First-principles data

Q: What does r²SCAN give for a GeSbV6(110) slab [Pm-3, #200] (terminated by a half layer of GeSb, with 2 V beneath)?
A: The surface formation energy is 2.39 J/m².

Task: estimate the r²SCAN result for a strontium titanium oxide(121) slab [Imma, #74] (O-terminated, with SrTiO beneath).
Answer: surface formation energy 1.24 J/m²

Q: What does r²SCAN give for a CaFS2Sc(100) slab [P4/nmm, #129] (CaFS2Sc-terminated, with CaFS2Sc beneath)?
A: The surface formation energy is 0.50 J/m².

Q: What does r²SCAN give for a Heusler Au2InTm(100) slab (terminated by a half layer of Au, with TmIn beneath)?
A: The surface formation energy is 1.24 J/m².

Task: estimate the r²SCAN+U result for a BaNi2O8P2(01-12) slab [R-3, #148] (O-terminated, with Ni beneath).
Answer: surface formation energy 0.78 J/m²

Task: estimate the r²SCAN result for the (110) surface of SrPtGe [P213] (ending in Sr over SrPtGe).
Answer: surface formation energy 0.97 J/m²

Task: estimate the r²SCAN+rVV10 result for the (110) surface of C6H4Cl3CsN2O3 [P21/m] (ending in half a plane of H over 2 H, N, O, half a plane of H and OCl).
Answer: surface formation energy 0.20 J/m²

Q: What does r²SCAN give for a gallium trifluoride(10-14) slab [R-3c, #167] (F-terminated, with GaF beneath)?
A: The surface formation energy is 0.93 J/m².

Q: What does r²SCAN give for an olivine-type Mg2S4Si(100) slab (Mg-terminated, with 2 S beneath)?
A: The surface formation energy is 0.47 J/m².

Q: What does r²SCAN give for a barium diazide(011) slab [P2_1/m, #11] (terminated by 4 N, with N beneath)?
A: The surface formation energy is 0.27 J/m².

Q: What does r²SCAN give for the (01-12) surface of Ba2MgC6O6N6 [R-3] (ending in O (out of CO) over Ba, C (out of CO) and N)?
A: The surface formation energy is 0.66 J/m².

Q: What does r²SCAN+rVV10 give for a scandium sesquitelluride(103) slab [Fddd, #70] (Sc2Te3-terminated, with Sc2Te3 beneath)?
A: The surface formation energy is 0.51 J/m².

Q: What does r²SCAN+rVV10 give for a Br2Cl2CuRb2(100) slab [Cmce, #64] (Br-terminated, with Rb beneath)?
A: The surface formation energy is 0.14 J/m².

Task: estimate the r²SCAN result for an Al2Si2Tb(10-11) slab [P-3m1, #164] (Al-terminated, with Si beneath).
Answer: surface formation energy 0.87 J/m²

Task: estimate the r²SCAN result for the (10-12) surface of Mg2NbRh3 [P-3m1] (ending in Mg2NbRh3 over Mg2NbRh3).
Answer: surface formation energy 1.89 J/m²

Task: estimate the r²SCAN result for a BaO6TiU(001) slab [P2_1/c, #14] (O-terminated, with O and U beneath).
Answer: surface formation energy 0.89 J/m²

Task: estimate the r²SCAN result for an alpha-gadolinium disilicate(01-1) slab (terminated by 3 O, with O beneath).
Answer: surface formation energy 1.08 J/m²

Task: estimate the r²SCAN result for a B6Ba3Ge2O16(010) slab [P-1, #2] (Ba-terminated, with O beneath).
Answer: surface formation energy 0.74 J/m²

Q: What does r²SCAN+rVV10 give for an ErS2Tl(10-14) slab [R-3m, #166] (S-terminated, with TlEr beneath)?
A: The surface formation energy is 0.58 J/m².

Q: What does r²SCAN give for the (10-1) surface of CaP7 [P21/c] (ending in Ca over 2 P)?
A: The surface formation energy is 0.67 J/m².

Task: estimate the r²SCAN result for a CaGeNi(101) slab [P4/nmm, #129] (Ge-terminated, with Ni beneath).
Answer: surface formation energy 1.10 J/m²

Q: What does r²SCAN+U give for a CaCoF6Ni(110) slab [P4_2nm, #102] (terminated by 2 F, with F beneath)?
A: The surface formation energy is 0.61 J/m².

Q: What does r²SCAN give for a barium indium oxide(010) slab [Pmm2, #25] (terminated by a half layer of InO, with O beneath)?
A: The surface formation energy is 1.28 J/m².

Q: What does r²SCAN give for a CrGe3La(10-11) slab [P6_3/mmc, #194] (terminated by a half layer of Cr, with La beneath)?
A: The surface formation energy is 1.04 J/m².